First-principles data

the reaction CHCHO* → C2H2* + O* on Ir(111) | harmonic transition-state theory on rev-vdW-DF2 (remark: this method missed its lab check on barriers) | lg(k_fwd/s⁻¹) at 200 °C: -1.1 | lg(k_fwd/s⁻¹) at 300 °C: 1.4 | lg(k_fwd/s⁻¹) at 400 °C: 3.1 | log₁₀(k_−1/s⁻¹), reverse step, per site with θ = 1 for each reacting adsorbate, T = 300 °C: 0.4